Al5Mo [P6_322, No. 182], H_i^0 defect, 36 atoms/cell by PBE → average DOS within approximately ±0.4 eV of the Fermi level 0.210 states/eV per atom
AgCuNiAl [F-43m], neutral Cu vacancy, 32-atom cell by rSCAN → average DOS within approximately ±0.4 eV of the Fermi level 0.415 states/eV per atom